First-principles data

Within DFT-r2SCAN, V5Mo5Si6 (Amm2) is found to have a maximum ρλ over the transport axes of 33.9 ×10⁻¹⁶ Ω m². hexagonal Zr$_6$Al$_2$P (P$\bar{6}$2m, #189) was studied in DFT-r2SCAN, where its density of states at the Fermi energy equals 0.77 per eV per atom. Ba2PtNpO6 (C2/m) was studied in r²SCAN+U, where its formation energy per atom equals -2.68 eV atom⁻¹. Within r²SCAN+U, orthorhombic Sr$_2$Fe$_2$O$_5$ (Fmmm, #69) is found to have a net magnetic moment μ of 0.00 Bohr magnetons per atom.